Calculated properties

1. Ag8SiGe3S12 in P1: DFT (PBEsol) (remark: doubtful: the cell and its end members may not have kept one structure) mixing enthalpy with respect to P21/c Ag2SiS3 and P21/c Ag2GeS3 0.617 meV/atom
2. Zn4Cd4S5Te3 in P3m1: HISS (remark: doubtful) calculated largest Eg near the Fermi energy 0.940 eV
3. Co2PdNi6 in C2/m, (001) surface, 14.2 Å film: r2SCAN meta-GGA (remark: doubtful: it includes the strain energy of another functional's geometry) specific surface energy 2.67 J/m²
4. FeNaFr2Cl6 in Fm-3m: optPBE-vdW calculated VBM–CBM gap 0.70 eV
5. HgCd7S6Te2 in P3m1, neutral Te vacancy (V_Te) (site 2 of 2), 48-atom supercell, elemental reference states: TM (remark: doubtful: it includes the strain energy of another functional's geometry) formation enthalpy 1.49 eV
6. Al2Zn2Mg (100) in I4/mmm, 5.8 Å thick layer: HSE06 hybrid DFT (remark: doubtful) electronic DOS in a window of about ±0.2 eV centered on the Fermi energy 0.392 states/eV per atom
7. HgAg2Pd4 in Immm: r²SCAN+SOC calculated VBM–CBM gap 0.00 eV
8. KVF2Cl2 in P4/mmm: DFT (PBEsol) net magnetic moment μ 0.33 μB/atom
9. MgB2C2 (001) in Pnnm, 5.5 Å thick layer: PBEsol+D3(BJ) conduction band minimum below the vacuum level 3.85 eV
10. Al6P3As2Sb in Cm, neutral Al vacancy (V_Al) (site 1 of 6), 36-atom host supercell: DD-RSH-CAM calculated largest Eg near the Fermi energy 0.616 eV, calculated energy of the lowest unoccupied state relative to the highest occupied state 0.616 eV, total spin magnetic moment of the cell 0.984 μ_B, highest spin moment of any atom 0.105 μ_B
11. Mo2NbHfN4 in P3m1, neutral Nb vacancy (V_Nb), 32-atom host supercell: r2SCAN meta-GGA average nearest-neighbor outward relaxation at the defect site 0.061 angstrom, largest host-atom relaxation distance 0.101 angstrom
12. Ba2Au in I4/mcm: HSE06 hybrid DFT (remark: doubtful: it includes the strain energy of another functional's geometry) formation energy per atom -0.44 eV/atom